First-principles data

1. Cu(111)/W(110)/Cu(111) heterostructure (fcc/bcc/fcc, 2 atomic planes of W), bottom-to-top order, 9:7:9 commensurate interface supercell (surface cells per layer), max. strain 1.7%, layer-to-layer twist of close-packed rows 7°, then 7°, top and bottom electrodes aligned: DFT (r2SCAN) (remark: this method missed its lab check; an idealized interface) W_ad of the W/upper Cu interface 3.74 J/m2
2. the fcc Cu(111) / 11 atomic planes of Ta-terminated WC-type TaN(0001) / fcc Cu(111) junction, listed from the bottom up, matched at 4:3:4 surface cells, strained by up to 0.4%, each crystal's close-packed rows turned from the last one's by 30° then 30°, the two leads aligned: RPBE (remark: the same calculation in r2SCAN missed its lab check; an idealized interface) work of adhesion between the TaN and the upper Cu 3.15 J/m2
3. coincidence interface of Rh(111) with N-terminated WC-type TaN(0001), 16:13 surface unit cells, twist angle 13.9°, in-plane strain in TaN of 1.5% and 1.5%: r2SCAN+rVV10 (remark: the same calculation in r2SCAN missed its lab check; an idealized interface; the parted face is only metastable) work of adhesion 3.34 J/m2
4. bcc Mo(110) / Al-terminated θ-CuAl2(110) junction, bottom-to-top order, 15:5 surface-cell match, maximum strain 2.8%, 2° twist between close-packed rows of successive crystals: DFT (r2SCAN) (remark: this method missed its lab check; an idealized interface) W_ad (CuAl2 on Mo) 3.13 J/m2
5. hcp Ru(0001) / Ta-terminated NaCl-structure TaN(111) / hcp Ru(0001) heterostructure, the TaN being 15 atomic planes thick, layers named in order from the bottom, domain matching 4:3:4 in surface cells, strain within 0.3%, close-packed rows offset in azimuth by 30° then 30° relative to the preceding layer: DFT (r2SCAN) (remark: this method missed its lab check; an idealized interface; a lower structure may exist) work of adhesion between the TaN and the upper Ru 5.84 J/m2
6. the hcp Ru(0001) / 3 atomic planes of Ta-terminated rock-salt TaN(111) / fcc Rh(111) junction, listed from the bottom up, matched at 4:3:4 surface cells, strained by up to 0.3%, each crystal's close-packed rows turned from the last one's by 30° then 30°: RPBE (remark: the same calculation in r2SCAN missed its lab check; an idealized interface) work of adhesion per unit area between the lower ruthenium crystal and TaN 5.16 J/m2, work of adhesion between the TaN and the upper Rh 5.19 J/m2
7. the fcc Rh(111) / 4 atomic planes of hcp Ru(0001) / fcc Rh(111) junction, listed from the bottom up, strained by up to 0.4%, close-packed rows parallel, the two leads twinned: DFT (PBEsol) (remark: the same calculation in r2SCAN missed its lab check; an idealized interface) W_ad of the Ru/upper Rh interface 5.49 J/m2
8. the N-terminated rock-salt TiN(111) / fcc Ir(111) junction, listed from the bottom up, matched at 13:16 surface cells, strained by up to 0.4%, each crystal's close-packed rows turned from the last one's by 14°: DFT (r2SCAN) (remark: this method missed its lab check; an idealized interface) work of adhesion between TiN (bottom) and Ir (top) 1.85 J/m2